DFT results

Sc2GaAlO6 [Cm], +1.5% uniaxial strain along [100], other dimensions held; SevenNet-0 (machine-learned potential); energy relative to the unstrained cell 1.592 meV/atom; uniaxial stress, positive in tension 2.979 GPa
Cu3CTe [Pmmm]; DFT (PBE) (remark: without LO-TO splitting); highest zone-center phonon 667 cm⁻¹
InSbAl2N4 [Pm]; DFT (PBEsol); volume 13.5 Å³ per atom
Sc2In [P63/mmc]; DFT (PBEsol); density of states within about 0.2 eV of the Fermi level 1.468 states/eV per atom